Computed values

rev-vdW-DF2 predicts that dissociation of adsorbed SiI₃OCH₃ into SiI₂OCH₃* and I* on Si-terminated NbSi₂(101̄2) (remark: further bonds break past the saddle) has a transition-state Si–I bond length for the bond being broken of 2.76 Å, a magnitude of the imaginary frequency at the transition state in the rigid-slab approximation of 26 cm-1, a transition-state net Bader charge of the adsorbate of -0.34 e and a zero-point energy contribution to the forward activation barrier of -0.03 eV.
rev-vdW-DF2 gives the decomposition of chemisorbed or physisorbed SiIOCH(CH₃)₂ to surface-bound SiOCH(CH₃)₂ and I on Si/Ti-terminated Ti₅Si₃(0001) (remark: the program warned about an electronic state) a transition-state Si–I bond length for the bond being broken of 3.35 Å, a magnitude of the imaginary frequency at the transition state in the rigid-slab approximation of 18 cm-1, a transition-state net Bader charge of the adsorbate of -0.87 e and a zero-point energy contribution to the forward activation barrier of -0.02 eV.
rev-vdW-DF2 gives the reaction SiIOCH3* → SiOCH3* + I* on Si-terminated HfSi(210) (axes b < c < a) a transition-state Si–I bond length for the bond being broken of 3.48 Å, a magnitude of the imaginary frequency at the transition state in the rigid-slab approximation of 64 cm-1, a transition-state net Bader charge of the adsorbate of -0.81 e and a zero-point energy contribution to the forward activation barrier of -0.01 eV.
rev-vdW-DF2 gives the reaction cyclo[C(CH2CH3)(SiI2)CHCHCHCH]* → cyclo[C(CH2CH3)(SiI)CHCHCHCH]* + I* on Ni/Si-terminated NiSi(010) (axes b < a < c) a transition-state Si–I bond length for the bond being broken of 3.87 Å, a magnitude of the imaginary frequency at the transition state in the rigid-slab approximation of 35 cm-1, a transition-state net Bader charge of the adsorbate of -1.31 e and a zero-point energy contribution to the forward activation barrier of -0.01 eV.